Simulation summary

CaIrP (P2$_{1}$3), Au dopant on an Ir site, 1 out of 8 by r²SCAN+rVV10 → substitution energy 0.83 eV
ordered Ge$_{0.125}$Si$_{0.875}$ (R3m), Al dopant on a Si site (site 12 of 14), 1 out of 42 by PBEsol (remark: doubtful) → substitution energy 0.79 eV